Q: What does r2SCAN+rVV10 give for C2H5SH adsorbed on the clean Cu2O(111) surface (coverage 0.81 per nm², intact) (remark: distant slab atoms move, so it may depend on the cell's size; the surface is metastable, as it has a lower form)?
A: The shortest bond from adsorbate S to surface Cu is 2.15 Å and the largest change in S-C bond length on adsorption is 0.020 Å.